DFT results

formula & symmetry & functional & remark & result \\
\hline
hexagonal GaN(11-20)/hexagonal AlN(11-20) interface, lattice match 2 & - & r2SCAN+rVV10 & - & work of separation 5.07 J/m²; shortest distance across 1.87 Å; interface dipole 0.431 eV \\
cubic K2O(111)/cubic MgSe(100) interface & - & r2SCAN+rVV10 & - & work of separation 0.270 J/m²; shortest distance across 3.31 Å; interface dipole -0.917 eV \\
orthorhombic CaTiO3(100)/pyrochlore Ca2Nb2O7(110) interface & - & r2SCAN+rVV10 & - & work of separation 0.815 J/m²; shortest distance across 2.17 Å; interface dipole 0.405 eV \\
Fm-3m Rh(111) on I-4 BAsO4(100), fit 2 & - & r2SCAN+rVV10 & - & shortest distance across 2.19 Å; interface dipole 0.0789 eV \\
tetragonal Zr3Te(110)/cubic Lu2O3(110) interface & - & r2SCAN+rVV10 & this method failed a lab check: work of separation & work of separation 2.14 J/m² \\
Fm-3m Al(110) on Aem2 Bi2TeO5(100), fit 2 & - & r2SCAN+rVV10 & - & shortest distance across 1.82 Å; interface dipole 0.695 eV \\
orthorhombic BaAg2(011)/orthorhombic PtSi(100) interface & - & r2SCAN+rVV10 & - & work of separation 2.21 J/m²; shortest distance across 2.51 Å; contact potential -2.81 eV \\
bcc W(110)/hexagonal BaAgSb(11-20) interface, lattice match 2 & - & r2SCAN+rVV10 with HSE06 band edges & this method failed a lab check: a barrier's change between two metals on one substrate & electron barrier 0.174 eV; hole barrier 0.181 eV \\
TiSi2(001) [Cmcm]/hexagonal MoS2(0001) interface & - & r2SCAN+rVV10 with HSE06 band edges & this method failed a lab check: a barrier's change between two metals on one substrate & electron barrier 0.393 eV; hole barrier 1.05 eV \\
interface between Zn(0001) and β-gallia-structured Ga2O3(010) & - & r2SCAN+rVV10 with HSE06 band edges & - & electron barrier 1.12 eV \\
hexagonal BaAgP(10-10)/trirutile MgTa2O6(100) stack & - & r2SCAN+rVV10 with HSE06 band edges & - & valence offset (film less substrate) 4.03 eV; conduction offset (film less substrate) 0.323 eV \\
tetragonal SrHCl(001)/hexagonal MoS2(0001) stack & - & r2SCAN+rVV10 with HSE06 band edges & - & valence offset (film less substrate) -1.36 eV; conduction offset (film less substrate) 2.24 eV \\
fcc Pt(100)/PbFCl-type BaHCl(001) interface & - & r2SCAN+rVV10 & - & shortest distance across 2.45 Å; interface dipole 1.27 eV \\
P6/mmm YSi2(10-10) on Cmcm Sr3Sn2O7(100) & - & r2SCAN+rVV10 with HSE06 band edges & this method failed a lab check: a barrier's change between two metals on one substrate & electron barrier -0.113 eV; hole barrier 4.24 eV \\
GaAs/GaAs0.4375Sb0.5625 on GaAs0.75Sb0.25(001) & - & HSE06+SOC & - & electron barrier from the first layer into the second 0.253 eV; hole barrier from the first layer into the second -0.501 eV; calculated first layer's gap 1.01 eV; calculated second layer's gap 0.763 eV \\
GaGeSe & R-3m & r2SCAN+rVV10 & - & calculated band gap 0.6 eV \\